DFT results

Compound	Symmetry	Case	Theory	Remark	Classical capture barrier from the configuration-coordinate curves (electron capture at charge 0) [eV]	Marcus capture barrier (electron capture at charge 0) [eV]	Classical capture barrier from the configuration-coordinate curves (hole capture at charge -1) [eV]	Marcus capture barrier (hole capture at charge -1) [eV]
IGZO	P2/m, monoclinic	Sn$_\text{In}$–V$_\text{Zn}$ complex, cations ordered, In site, first shell of 6 O with mean distance 2.19 Å, m$_{tot}$ = 1 μB at q = 0 and 0 μB at q = -1	HISS	one charge is never the lowest (negative U); such barriers missed their lab check, and real ones can be far lower	0.19	0.21	0.00	0.00